DFT results

The (110) surface of Ti3FeIr2 (space group P4/mmm) (6.2 Å film) was studied in r2SCAN, where its mean distance to the nearest neighbour equals 2.562 Å, its distance between the film's outermost nuclei equals 4.801 Å and its shortest distance between two atoms equals 2.452 Å.
ScLuLa2O6 (11-20) (space group No. 187) (7.5 Å film) was studied in HSE06, where its mean distance to the nearest neighbour equals 2.117 Å, its distance between the film's outermost nuclei equals 5.755 Å and its shortest distance between two atoms equals 1.950 Å.
Within r2SCAN, V5Ti (100) (space group No. 65) (8.6 Å film) is found to have a mean distance to the nearest neighbour of 2.502 Å, a distance between the film's outermost nuclei of 6.665 Å and a shortest distance between two atoms of 2.455 Å.
Within r2SCAN, Mo3WNb (110) (space group No. 107) (4.5 Å film) is found to have a mean distance to the nearest neighbour of 2.545 Å, a distance between the film's outermost nuclei of 2.253 Å and a shortest distance between two atoms of 2.502 Å.
NiPd2Pt3Co4 (110) (space group No. 123) (5.6 Å film) was studied in PBEsol, where its mean distance to the nearest neighbour equals 2.558 Å, its distance between the film's outermost nuclei equals 3.775 Å and its shortest distance between two atoms equals 2.502 Å.
Within r2SCAN, AuCu3-type Ir3U (111) (9.2 Å film) is found to have a mean distance to the nearest neighbour of 2.756 Å, a distance between the film's outermost nuclei of 7.219 Å and a shortest distance between two atoms of 2.703 Å.
A freestanding sheet of W3Ta2S8Se2 (space group No. 8) (1 layer) was studied in r2SCAN+D3(BJ), where its mean distance to the nearest neighbour equals 2.437 Å, its height between the outermost atoms equals 3.341 Å, its lattice constant a equals 3.259 Å and its lattice constant b equals 28.26 Å.
The (11-20) surface of LuCuO2 (space group R-3m) (5.1 Å film) was studied in HSE06, where its mean distance to the nearest neighbour equals 1.898 Å, its distance between the film's outermost nuclei equals 3.253 Å and its shortest distance between two atoms equals 1.811 Å.
Within r2SCAN, the (110) surface of Sr4ZnIn3 (space group P4/mmm) (5.6 Å film) is found to have a mean distance to the nearest neighbour of 3.322 Å, a distance between the film's outermost nuclei of 3.306 Å and a shortest distance between two atoms of 3.172 Å.
B1 GaN (110) (13.4 Å film) was studied in r2SCAN, where its mean distance to the nearest neighbour equals 2.048 Å, its distance between the film's outermost nuclei equals 11.79 Å and its shortest distance between two atoms equals 1.977 Å.
Within r2SCAN, Ti4C2O (001) (space group No. 12) (4.6 Å film) is found to have a mean distance to the nearest neighbour of 2.073 Å, a distance between the film's outermost nuclei of 2.719 Å and a shortest distance between two atoms of 2.056 Å.
ZnRuBaP (100) (space group No. 129) (5.9 Å film) was studied in r2SCAN, where its mean distance to the nearest neighbour equals 2.593 Å, its distance between the film's outermost nuclei equals 4.469 Å and its shortest distance between two atoms equals 2.271 Å.